Computed values

According to GGA-PBEsol, Zn2Sn2BiAsSb2 (space group P1) (+2.4% uniaxial strain along [001]) has a calculated energy band gap of 0.00 eV.
At the MS1 level, the lead zirconium tin oxide Pb2ZrSnO6 (space group Pmm2, #25) (+1% biaxial strain in the (001) plane) shows a calculated energy band gap of 2.99 eV.
According to HSE06, the lead aluminum bismuth oxide Pb2AlBiO6 (space group I4/m, #87) has a calculated energy band gap of 1.59 eV.
At the r2SCAN+rVV10 level, Hf2ZrCo (space group Cmc21) shows a calculated energy band gap of 0.00 eV.
According to GGA-PBEsol, Sn6SSeTe4 (space group Cm) (on the lattice of Zn6SSeTe4) has a calculated energy band gap of 0.00 eV.
At the GGA-PBEsol level, intermetallic CdPt4Zn3 (space group I4/mmm, #139) shows a calculated energy band gap of 0.00 eV.
According to HSE06, intermetallic ZrMn6GaSn5 (space group P-6m2, #187) (on the lattice of ZrMn6GaPb5) has a calculated energy band gap of 0.00 eV.
According to PBEsol+DMFT, TaMoAsP (space group Imm2, #44) has a calculated energy band gap of 0.00 eV.